Simulation summary

| Formula | Symmetry | Case | Theory | Remark | Result |
|---|---|---|---|---|---|
| HfO2 | Pca21 | interstitial H next to interstitial H, charge 0, C1 symmetry, local vibrational mode: the 2nd highest of 4, a rattling of H2 mixed with its rotation, which is far from harmonic | RPBE at r2SCAN's lattice | - | ν_harm 1211 cm^-1 |
| Si(100)-(2×1), with one NH2 and one H on each dimer, and every NH2 on the same side of the row | - | band of the rock of NH2 bonded to Si (the higher in wavenumber of 2 such; one mode per cell) at the reacting site after the step N-H* + MoO2Cl2 → N-MoO2Cl* + HCl, 1.2 nm² cell | r2SCAN+rVV10 | the product may have lower forms | ν̃_harm 872 cm^-1; harmonic wavenumber after deuteration (H → D) 660 cm^-1 |
| beta-Si3N4 | P63/m | interstitial C, charge +3, Cs symmetry, local vibrational mode: the 3rd highest of 3, in a phonon gap | PBEsol at r2SCAN's lattice | its lab check passed, but had no case like this; may lie within the host's longitudinal optical band | ν_harm 747 cm^-1 |
| amorphous SiO2 with 4.1 OH per nm² | - | band of the rock of CH3 bonded to C (mixed with the C-C stretch of CH3 bonded to C; the higher in wavenumber of 2 such; 2 modes per cell) at the reacting site after the step O-H* + O-Hf(NEtMe)3* → (O)2Hf(NEtMe)2* + HNEtMe (earlier: Hf(NEtMe)4 binds at O-H and loses NEtMe as HNEtMe), 1.5 nm² cell | r2SCAN+rVV10 | such values missed their lab check in r2SCAN+rVV10; one small patch, and a learned potential made the glass; the product may have lower forms | ω_harm (intensity-weighted mean) 1074 cm^-1 |
| hydroxylated α-Al2O3(0001), with 15.3 bridging OH per nm² | - | band of the bend of OH bonded to two Al and Hf (the lower in wavenumber of 2 such; 2 modes per cell) at the reacting site after the step O-H* + HfCl4 → O-HfCl3* + HCl, 1.4 nm² cell | r2SCAN+rVV10 | such values missed their lab check in r2SCAN+rVV10; the product may have lower forms | ω_harm (intensity-weighted mean) 869 cm^-1; harmonic wavenumber after deuteration (H → D) 680 cm^-1 |